Computed values

compound  space group  system  functional  remark  result
BiAlSe  P21/m  -  r²SCAN+rVV10  -  mean on site force constant (Bi) 105 N/m; mean on site force constant (Al) 135 N/m; mean on site force constant (Se) 118 N/m
CuErPbSe3  Pnma  -  r²SCAN  -  rms displacement along one axis at 0 K (Pb) 0.047 Å; rms displacement along one axis at 0 K (Er) 0.036 Å; rms displacement along one axis at 0 K (Cu) 0.054 Å; rms displacement along one axis at 0 K (Se) 0.043 Å
GeVO4  I41md  at 300 K  r²SCAN+U  -  frequency below which heat is carried in 100 nm grains (50%) 155 cm-1; frequency below which heat is carried in 100 nm grains (90%) 337 cm-1
BaO5Ti2  Pnma  p-type carriers  HSE06+SOC  The holes are so heavy that they may hop rather than move in bands, which the calculation assumes  Seebeck coefficient at 600 K (doping 1e+18 per cm³) 808 μV/K; Seebeck coefficient at 600 K (doping 1e+19 per cm³) 610 μV/K; Seebeck coefficient at 600 K (doping 1e+20 per cm³) 411 μV/K; Seebeck coefficient at 600 K (doping 1e+21 per cm³) 210 μV/K
BeLa3S7Sb  P6_3  -  r²SCAN  -  highest phonon frequency 478 cm-1; highest longitudinal phonon frequency at gamma 475 cm-1; mean phonon frequency 194 cm-1; Debye temperature of the mean phonon frequency 371 K; widest phonon gap 115 cm-1; zero point energy 36.0 meV/atom
Cl4I2O6Pb3  C2/c  -  r²SCAN  -  mean on site force constant (Pb) 59 N/m; mean on site force constant (I) 590 N/m; mean on site force constant (Cl) 41 N/m; mean on site force constant (O) 201 N/m
AsGa4P3  P-43m  -  HSE06+SOC  -  undoped Seebeck coefficient with scattering by density of states (900 K) -610 μV/K
Cu4NiS7Si2  P1  at 600 K  r²SCAN  -  median free path (heat carriers) 73 nm; median speed (heat carriers) 3.3 km/s; median lifetime (heat carriers) 19 ps
HgMgTe2  Pmn2_1  -  r²SCAN and r²SCAN+rVV10  signs depend on the cell's orientation  ions' part of the Pockels coefficient (r13) 4.92 pm/V; ions' part of the Pockels coefficient (r51) 3.39 pm/V; ions' part of the Pockels coefficient (r23) -2.31 pm/V; ions' part of the Pockels coefficient (r42) -1.80 pm/V; ions' part of the Pockels coefficient (r33) 0.81 pm/V
BiInNi2Zr2  I-42d  p-type carriers  HSE06+SOC  -  Seebeck coefficient at 900 K (doping 1e+18 per cm³) -133 μV/K; Seebeck coefficient at 900 K (doping 1e+19 per cm³) 1 μV/K; Seebeck coefficient at 900 K (doping 1e+20 per cm³) 316 μV/K; Seebeck coefficient at 900 K (doping 1e+21 per cm³) 160 μV/K
CrIn3O6  R-3  -  r²SCAN+U  -  mean on site force constant (In) 262 N/m; mean on site force constant (Cr) 365 N/m; mean on site force constant (O) 200 N/m
MoO11P3Si  R-3c  at 600 K  r²SCAN+U  -  lattice thermal conductivity within one 100 nm grain (a) 1.8 W/(m K); lattice thermal conductivity within one 100 nm grain (b) 1.8 W/(m K); lattice thermal conductivity within one 100 nm grain (c) 2.1 W/(m K)
Zn5SeS4  I-4m2  -  r²SCAN  -  largest Pockels coefficient 2.20 pm/V; largest n3r 29.3 pm/V; largest n3r over the permittivity along the field 3.36 pm/V
ScCrV2O6  P1  -  r²SCAN+U and HSE06  -  largest longitudinal e 0.84 C/m²; largest longitudinal d 4.4 pC/N; largest shear d 9.1 pC/N; size of hydrostatic d 0.9 pC/N; largest longitudinal g 34.7 mV m/N; largest thickness coupling k2 1.7 %
FeMg3O8Si2  Pmc2_1  -  r²SCAN+U and HSE06  -  elastic constant (C11) 249 GPa; elastic constant (C12) 79.4 GPa; elastic constant (C13) 82.9 GPa; elastic constant (C22) 313 GPa; elastic constant (C23) 78.2 GPa; elastic constant (C33) 192 GPa
InLa3S6  P2_12_12  at 600 K  r²SCAN  -  lattice thermal conductivity (a) 0.82 W/(m K); lattice thermal conductivity (b) 0.73 W/(m K); lattice thermal conductivity (c) 1.3 W/(m K)